## Ag2Al(100) surface (#129), 7.1 Å film
MS-PBEl results
E_vac − EF: 3.84 eV

## Ru3IrCu2Al6 (P4/mmm), neutral Al vacancy (next to 6 Al and 8 Ru), 48-atom cell, from the pure elements
DFT (PBEsol) results
E_f: 4.75 eV

## Sc4HfN4 (I4/m)
LAK results
calculated band gap: 0.00 eV

## Pt5Ni4, film with its surfaces parallel to the (001) planes, about 8 Å thick ({210} on the underlying cubic axes), with Ir for the outermost Ni
DFT (PBEsol) results
E_vac − EF: 5.30 eV

## pyrite-type magnesium ditelluride(110) surface (#205), 5.0 Å film
DFT (r2SCAN) results
electron affinity (EA): 3.92 eV

## AlB2-type BaGa2(11-20) surface, 17.5 Å film
DFT (PBEsol) results
specific surface energy: 0.91 J/m²

## BaAgTeF (P4/nmm), Mn substituting for Ag, 1 in 8
hybrid DFT (HSE06) results
remark: doubtful: it includes the strain energy of another functional's geometry
substitutional energy: 0.97 eV

## FeCoHfSi2 (I-4m2), neutral Fe vacancy, 25-atom cell, from the pure elements
MACE-MPA-0 (machine-learned potential) results
E_f: 1.22 eV

## ordered In0.75Al0.25As (#6), Zn dopant on an Al site (Zn_Al) (site 1 of 2), 1 in 4
TM results
remark: doubtful: it includes the strain energy of another functional's geometry
substitutional energy: 0.97 eV

## Ca2Ge3O8 (C2/m), (110) surface, 10.3 Å film
HISS results
remark: doubtful: it includes the strain energy of another functional's geometry
specific surface energy: 0.95 J/m²

## K3ScH4F2 (P-1)
DFT (PBEsol) results
ΔHf: -1.30 eV atom⁻¹

## RhCuSe4 (#10), Zn dopant on a Cu site (Zn_Cu), 1 in 4
r2SCAN+rVV10 results
N(E) within ~0.4 eV of EF: 0.279 states/eV per atom

## D024 TiPt3 (P63/mmc), La substituting for Ti (site 2 of 2), 1 in 8
PET-OMat-S (machine-learned potential) results
substitutional energy: 0.84 eV

## rhombohedral potassium metaniobate
HSEsol results
calculated largest energy gap near the Fermi level: 3.623 eV
calculated energy gap between occupied and unoccupied states: 3.623 eV

## TiS (P63/mmc), Se substituting for S, 12.5% Se
hybrid DFT (HSE06) results
N(E) within ~0.4 eV of EF: 0.384 states/eV per atom

## BaAg2GaSn (#129)
DFT (r2SCAN) results
volume per atom: 25.2 Å³/atom